First-principles data

The initial uptake of bis(ethylcyclopentadienyl)ruthenium after the inhibitor 2,2,6,6-tetramethyl-3,5-heptanedione (enol) (100 Pa; a layer with a one-molecule gap in each cell wherever it stays) on bare Cu(111) versus methylated amorphous SiO2 (a model of SiOCH), with 2.8 Si-CH3 and 1.4 OH per nm² (p_precursor = 10 Pa) was studied in transition-state theory on rev-vdW-DF2//r2SCAN+rVV10 (no better than guessing on published processes) (remark: this method missed its lab check on sticking probabilities; first steps on ideal surfaces, not a film's selectivity; one patch of a glass that a learned potential made; the limits are for a further step that takes 1 s or no time; the slab may have a lower form; this approach missed its lab check on selectivity; uptake on Cu(111) may be too high; uptake on SiOCH may be too high), where its lower limit of log10 of the uptake-rate ratio Cu(111)/SiOCH at 150 °C equals 12.1, its lower limit of log10 of the uptake-rate ratio Cu(111)/SiOCH at 250 °C equals 11.2, its lower limit of log10 of the uptake-rate ratio Cu(111)/SiOCH at 350 °C equals 8.9, its upper limit of log10 of the uptake rate on Cu(111) over that on SiOCH at 150 °C equals 17.2, its upper limit of log10 of the uptake rate on Cu(111) over that on SiOCH at 250 °C equals 13.0 and its upper limit of log10 of the uptake rate on Cu(111) over that on SiOCH at 350 °C equals 10.4.